Simulation summary

At the BEEF-vdW on rev-vdW-DF2 geometries level, an ordered monolayer of the phosphonic acid C4H11O3P (R-PO(OH)2 → RPO3* + H2, R = butyl) on bare Co(0001) (3.81 molecules per nm², 1 per cell) (remark: not checked against measurements) shows a reaction energy per molecule (from the uncoated surface and the gas, negative if favourable) of -0.64 eV and a work function of the uncoated surface of 5.14 eV. At the rev-vdW-DF2 level, an ordered monolayer of the carboxylic acid C11H5F17O2 (R-COOH → RCOO* + H*, R = 1H,1H,2H,2H-perfluorodecyl, H* on a surface anion) on clean monoclinic HfO2(-111) (2.29 molecules per nm², 1 per cell) (remark: not checked against measurements) shows a reaction energy per molecule (from the uncoated surface and the gas, negative if favourable) of -3.17 eV and a reaction energy per area (from the uncoated surface and the gas, negative if favourable) of -7.3 eV/nm². According to rev-vdW-DF2, an ordered monolayer of the phosphonic acid C4H11O3P (R-PO(OH)2 → RPO3H* + H*, R = butyl, H* on a surface anion) on adsorbate-free Cu2O(111) (3.23 molecules per nm², 1 per cell) (remark: not checked against measurements; a non-stoichiometric surface may be more stable; includes a rearrangement of the surface) has a reaction energy per molecule (from the uncoated surface and the gas, negative if favourable) of -2.44 eV and a reaction energy per area (from the uncoated surface and the gas, negative if favourable) of -7.9 eV/nm². At the rev-vdW-DF2 level, an ordered monolayer of the thiol C11H25NS (R-SH → RS* + ½ H2, R = 11-aminoundecyl) on bare Ru(0001) (4.54 molecules per nm², 2 per cell) (remark: not checked against measurements) shows a reaction energy per molecule (from the uncoated surface and the gas, negative if favourable) of -3.12 eV, a reaction energy per area (from the uncoated surface and the gas, negative if favourable) of -14.2 eV/nm² and a work function of the uncoated surface of 5.34 eV. According to BEEF-vdW on rev-vdW-DF2 geometries, an ordered monolayer of the thiol C10H5F17S (R-SH → RS* + ½ H2, R = 1H,1H,2H,2H-perfluorodecyl) on bare Mo(110) (2.38 molecules per nm², 1 per cell) (remark: not checked against measurements) has a reaction energy per molecule (from the uncoated surface and the gas, negative if favourable) of -3.06 eV and a work function of the uncoated surface of 4.79 eV. According to optB88-vdW on rev-vdW-DF2 geometries, an ordered monolayer of the phosphonic acid C6H7O3P (R-PO(OH)2 → RPO3H* + ½ H2, R = phenyl) on pristine Cu(100) (3.94 molecules per nm², 2 per cell) (remark: not checked against measurements) has a reaction energy per molecule (from the uncoated surface and the gas, negative if favourable) of -2.29 eV. According to BEEF-vdW on rev-vdW-DF2 geometries, an ordered monolayer of the carboxylic acid C13H10O2 (R-COOH → RCOO* + ½ H2, R = biphenyl-4-yl) on adsorbate-free TiN(100) (3.74 molecules per nm², 1 per cell) (remark: not checked against measurements) has a reaction energy per molecule (from the uncoated surface and the gas, negative if favourable) of -2.62 eV and a work function of the uncoated surface of 3.15 eV. According to rev-vdW-DF2, an ordered monolayer of the amine C6H7N (R-NH2 → RNH2*, R = phenyl) on pristine W(110) (4.04 molecules per nm², 2 per cell) (remark: not checked against measurements) has a reaction energy per molecule (from the uncoated surface and the gas, negative if favourable) of -1.37 eV, a reaction energy per area (from the uncoated surface and the gas, negative if favourable) of -5.5 eV/nm² and a work function of the uncoated surface of 5.10 eV. At the BEEF-vdW on rev-vdW-DF2 geometries level, an ordered monolayer of the alkene C4H8 (Si-H* + R-CH=CH2 → Si-CH2CH2R*, R = ethyl) on Si(111):H (1 H per topmost Si) (3.91 molecules per nm², 2 per cell) (remark: not checked against measurements) shows a reaction energy per molecule (from the uncoated surface and the gas, negative if favourable) of -1.27 eV. At the optB88-vdW on rev-vdW-DF2 geometries level, an ordered monolayer of the thiol C4H10S (R-SH → RS* + H*, R = butyl, H* on a surface anion) on bare rutile SnO2(110) (4.66 molecules per nm², 2 per cell) (remark: not checked against measurements; sensitive to the slab's thickness; the slab's gap closes, so charge may pass between its sides) shows a reaction energy per molecule (from the uncoated surface and the gas, negative if favourable) of -1.73 eV. At the optB88-vdW on rev-vdW-DF2 geometries level, an ordered monolayer of the aminosilane C22H49NSi (O-H* + R-SiMe2(NMe2) → O-SiMe2R* + HNMe2, R = octadecyl) on hydroxylated (0001) surface of α-Al2O3 with a bridging OH coverage of 15.3 per nm² (3.41 molecules per nm², 2 per cell) (remark: not checked against measurements) shows a reaction energy per molecule (from the uncoated surface and the gas, negative if favourable) of -1.42 eV. At the optB88-vdW on rev-vdW-DF2 geometries level, an ordered monolayer of the thiol C12H26S (R-SH → RS* + ½ H2, R = dodecyl) on pristine Ag(111) (4.63 molecules per nm², 1 per cell) (remark: not checked against measurements; without the metal adatoms that real thiolates bind) shows a reaction energy per molecule (from the uncoated surface and the gas, negative if favourable) of -2.07 eV. At the optB88-vdW on rev-vdW-DF2 geometries level, an ordered monolayer of the carboxylic acid C13H26O2 (R-COOH → RCOO* + ½ H2, R = dodecyl) on pristine Au(111) (5.49 molecules per nm², 2 per cell) (remark: not checked against measurements; without the herringbone reconstruction) shows a reaction energy per molecule (from the uncoated surface and the gas, negative if favourable) of -1.24 eV. According to rev-vdW-DF2, an ordered monolayer of the phosphonic acid C7H9O3P (R-PO(OH)2 → RPO3H* + H*, R = benzyl, H* on a surface anion) on bare wurtzite ZnO(10-10) (3.98 molecules per nm², 2 per cell) (remark: not checked against measurements; protons moved, so the layer isn't quite the equation's product) has a reaction energy per molecule (from the uncoated surface and the gas, negative if favourable) of -3.25 eV and a reaction energy per area (from the uncoated surface and the gas, negative if favourable) of -12.9 eV/nm². According to BEEF-vdW on rev-vdW-DF2 geometries, an ordered monolayer of the silanetriol C6H8O3Si (O-H* + R-Si(OH)3 → O-Si(OH)2R* + H2O, R = phenyl) on α-quartz SiO2(0001) with 9.7 geminal silanols per nm² (4.87 molecules per nm², 2 per cell) (remark: not checked against measurements; the silanes aren't cross-linked; includes a rearrangement of the surface) has a reaction energy per molecule (from the uncoated surface and the gas, negative if favourable) of -0.23 eV. At the rev-vdW-DF2 level, an ordered monolayer of the phosphonic acid C18H39O3P (R-PO(OH)2 → RPO3H* + H*, R = octadecyl, H* on a surface anion) on clean anatase TiO2(101) surface (5.17 molecules per nm², 2 per cell) (remark: not checked against measurements; protons moved, so the layer isn't quite the equation's product) shows a reaction energy per molecule (from the uncoated surface and the gas, negative if favourable) of -3.35 eV and a reaction energy per area (from the uncoated surface and the gas, negative if favourable) of -17.3 eV/nm².